First-principles data

- trigonal BaAlGeH (P3m1), (11-20) facet: r2SCAN+rVV10 surface energy γ 0.98 J m-2
- orthorhombic Nb2Sn5 (F222): r2SCAN+rVV10 volume per atom 23.1 Å³ per atom
- orthorhombic BaAcAl6 (Pmma): DFT (r2SCAN) magnetic moment per atom 0.00 Bohr magnetons per atom
- tetragonal Li2Nb2Rh3 (I4/mmm): r2SCAN+rVV10 magnetic moment per atom 0.00 Bohr magnetons per atom